When a neutral Si vacancy in diamond cubic Si in Fd-3m (32-atom cell, from the pure elements) is calculated with PBEsol, the defect formation energy is 3.7 eV. Experimentally, Si (Fd-3m) has a vacancy formation energy of 3.6 eV (error 0.2 eV).
When the point defect Te_i× in Sn3SeTe2 in P-3m1, #164 (24-atom supercell, referenced to the pure elements) is calculated with PBEsol, the defect formation energy is 2.7 eV.
We ran MACE-MPA-0 (machine-learned potential) on the point defect Vac_Y× in LiYGa4 in P-6m2, #187 (36-atom supercell, referenced to the pure elements) and found that its defect formation energy is 2.5 eV.
When a neutral Te vacancy (next to 3 As) in Ge2As2Te5 in P-3m1 (36-atom cell, from the pure elements) is calculated with PW91 (remark: doubtful: it includes the strain energy of another functional's geometry), the defect formation energy is 1.5 eV.
When the point defect Se_S× (site 1 of 3) in CdBe4S3Se2 in R3m, #160 (40-atom supercell, referenced to the pure elements) is calculated with PBEsol, the defect formation energy is 0.5 eV.
We ran PBEsol on the point defect Vac_Al× (site 1 of 2) in CuAgAl2Se4 in I-4, #82 (32-atom supercell, referenced to the pure elements) and found that its defect formation energy is 3.5 eV.
We ran PET-OMat-S (machine-learned potential) on the point defect Cu_i× in CaCN2 in R-3m, #166 (32-atom supercell, referenced to the pure elements) and found that its defect formation energy is 2.9 eV.
We ran PBE on the point defect Cu_i× in ordered Si0.5Ge0.5 in P3m1, #156 (32-site supercell, μ_Ge at the Ge-rich limit) and found that its defect formation energy is 1.5 eV.